DFT results

Q: What does r²SCAN give for the Ge(111)/Sc interface?
A: The interface energy is -3.54 J/m².

Task: estimate the r²SCAN result for the Ge(110)/Zr3Au interface.
Answer: interface energy -0.92 J/m²

Task: estimate the r²SCAN result for the InGaAs2(110)/Pd3Sn interface.
Answer: interface energy 0.46 J/m²

Task: estimate the r²SCAN result for the β-Ga2O3(001)/YPt3 interface.
Answer: interface energy -0.09 J/m²

Task: estimate the r²SCAN result for the diamond(110)/Mo3Os interface.
Answer: interface energy 4.00 J/m²

Task: estimate the r²SCAN result for the 3C-SiC(110)/Pd2As interface.
Answer: interface energy 1.77 J/m²

Q: What does r²SCAN give for the β-Ga2O3(-201)/MgRh interface?
A: The interface energy is -0.23 J/m².

Q: What does r²SCAN give for the Ge(111)/NbSn2 interface?
A: The interface energy is 0.82 J/m².

Task: estimate the r²SCAN result for the GaSb(100)/Sc interface.
Answer: interface energy -1.89 J/m²

Q: What does r²SCAN give for the CdTe(001)/IrSi interface?
A: The interface energy is 1.30 J/m².

Q: What does r²SCAN give for the 4H-SiC(000-1)/TaSi2 interface?
A: The interface energy is 2.69 J/m².

Task: estimate the r²SCAN result for the In2AsP(001)/YSi interface.
Answer: interface energy -0.33 J/m²

Q: What does r²SCAN give for the CdSe(10-10)/Ti2Pd3 interface?
A: The interface energy is 0.29 J/m².

Q: What does r²SCAN give for ZrZn2 on α-Ga2O3(11-20)?
A: The interface energy is -3.05 J/m².

Task: estimate the r²SCAN result for the AlGaN2(10-10)/ScPd interface.
Answer: interface energy -1.13 J/m²

Q: What does r²SCAN give for V3Si on 6H-SiC(0001)?
A: The interface energy is 2.15 J/m².

Q: What does r²SCAN give for the Si(100)/RhTe2 interface?
A: The interface energy is 0.62 J/m².

Task: estimate the r²SCAN result for Nb3Ge on O-terminated diamond(110).
Answer: interface energy -3.06 J/m²

Q: What does r²SCAN give for the H-terminated diamond(111)/Ni3B interface?
A: The interface energy is 1.35 J/m².

Task: estimate the r²SCAN result for the InAs(100)/ScCo interface.
Answer: interface energy -0.07 J/m²

Task: estimate the r²SCAN result for the CdTe(001)/TiPt8 interface.
Answer: interface energy 0.92 J/m²

Task: estimate the r²SCAN result for the Si(110)/Ti3Cu4 interface.
Answer: interface energy -0.04 J/m²

Task: estimate the r²SCAN result for the Ga2AsP(110)/TiGa3 interface.
Answer: interface energy 1.06 J/m²

Q: What does r²SCAN give for the 3C-SiC(110)/CoSi interface?
A: The interface energy is 2.80 J/m².

Q: What does r²SCAN give for the 3C-SiC(110)/RhGa interface?
A: The interface energy is 1.27 J/m².

Task: estimate the r²SCAN result for the H-terminated diamond(100)/TaRu interface.
Answer: interface energy 2.12 J/m²

Q: What does r²SCAN give for the ZnSe(001)/Mo2B interface?
A: The interface energy is 1.09 J/m².

Q: What does r²SCAN give for the GaAs(100)/CoSn2 interface?
A: The interface energy is 0.65 J/m².

Q: What does r²SCAN give for the ZnS(001)/RhSi interface?
A: The interface energy is 1.67 J/m².

Task: estimate the r²SCAN result for the AlGaN2(10-10)/Ru2Si interface.
Answer: interface energy 2.00 J/m²

Q: What does r²SCAN give for the Ge(110)/NiZn interface?
A: The interface energy is 0.67 J/m².

Task: estimate the r²SCAN result for the c-BN(110)/Mo3Ge interface.
Answer: interface energy 4.03 J/m²